First-principles data

[one-shot HSE06 on r2SCAN+rVV10 orbitals and geometries] free-standing ZrO2 slab (parent phase: polar orthorhombic Pca21, orientation: (001), cation layers: 6), P along [001], 1×2 supercell, 2 each of OH⁻ on the (+) polar surface and H⁺ on the (−) polar surface, Zr-site doping with 2 Al plus 1 O vacancy per 53 Å² supercell, Al in cation layer 1 counted from the (+) surface (remark: not checked against measurements; includes a lasting rearrangement of the host; sensitive to the arrangement of H; the k-mesh can miss a band edge): ionisation energy (polarization's positive face) = 7.66 eV, ionisation energy (polarization's negative face) = 6.72 eV, electron affinity (polarization's positive face) = 2.29 eV, electron affinity (polarization's negative face) = 1.35 eV, computed band gap (counting any surface states) = 5.37 eV
[LAK ΔSCF on r2SCAN geometries] Ga2O3 in the amorphous phase, Ga atom (neighbours O at 1.87, 2.00, 2.05 and 2.06 Å; H at 1.52 Å; nearest metal Ga at 3.03 Å; 1.52 Å from the defect) at an O vacancy holding one H (charge -1; as H on metal; the missing O was bonded to 3 Ga; nearest metals Ga at 1.1 Å, Ga at 1.6 Å, Ga at 2.5 Å, Ga at 3.1 Å and Ga at 3.4 Å) (remark: not checked against measurements; a learned potential made the glass; metals trap two of the electrons, and in HSE06 such forms are almost never as stable as charge +1; without the cell's charged background, about 0.2 eV higher per unit of positive charge): core-level Ga 2p binding-energy shift (relative to its element's mean in the defect-free film) = -0.48 eV